1. Sr2CaPt7Al2 in R-3m: r2SCAN meta-GGA mean Bader charge (Sr) 1.38 e, mean Bader charge (Ca) 1.45 e, mean Bader charge (Pt) -1.20 e, mean Bader charge (Al) 2.10 e
2. La3Rh2Ga4 in C2/m: r2SCAN meta-GGA states at the Fermi level per eV per atom of its element (La 5d) 0.93, states at the Fermi level per eV per atom of its element (La 4f) 0.094, states at the Fermi level per eV per atom of its element (Rh 4d) 0.48, states at the Fermi level per eV per atom of its element (Ga 4s) 0.056, states at the Fermi level per eV per atom of its element (Ga 4p) 0.44
3. AgTaWO6 in P-31c: r2SCAN meta-GGA hole mass (in the ab plane) 1.6 m_e, hole mass (along c) 0.88 m_e
4. Ba3Cu2Ge4 in C2/m: r2SCAN meta-GGA mean Bader charge (Ba) 1.25 e, mean Bader charge (Cu) -0.34 e, mean Bader charge (Ge) -0.77 e
5. Gd3MgAlS7 in P63: r2SCAN shifted to the HSE06 gap refractive index at 589 nm (across c) 2.48, refractive index at 589 nm (along c) 2.47
6. FeRhIr2 in I4/mmm: r2SCAN meta-GGA permittivity at 633 nm (ε1) -12, permittivity at 633 nm (ε2) 43
7. Na3NpO4(OH)2·2H2O in P21/c: r2SCAN meta-GGA nearest neighbours (O–H) 0.98 Å, nearest neighbours (Np–O) 1.89 Å, nearest neighbours (Na–O) 2.31 Å
8. Ba2CaMnFe2F14 in C2/c: r2SCAN+U volume 13.8 Å³ per atom
9. Y4SiAsS2 in P2/m: r2SCAN meta-GGA colour CIELAB (L*) 63, colour CIELAB (a*) 1, colour CIELAB (b*) 2, colour CIELAB (C*) 2
10. RuPtP in Pnma, Ru-99 Moessbauer spectrometry: r2SCAN meta-GGA isomer shift against Ru metal (Ru) -0.58 mm/s, quadrupole coupling (Ru) -0.23 mm/s, field gradient Vzz (Ru) -3.01 ×10²¹ V/m², field gradient's asymmetry (Ru) 0.40
11. La5RuGa2 in Pbam: r2SCAN meta-GGA mean Bader basin volume (La) 26.7 Å³, mean Bader basin volume (Ru) 32.5 Å³, mean Bader basin volume (Ga) 34.6 Å³
12. Hf6CuBi2 in P-62m: r2SCAN meta-GGA interband ε2 (3 eV) 14, interband ε2 (5 eV) 11